First-principles data

a fit to the RPA's screening (on r²SCAN's bands) predicts that tetragonal CdBeS2 [I-42d, #122] has a range-separation parameter of the model dielectric function of 1.29 Å⁻¹.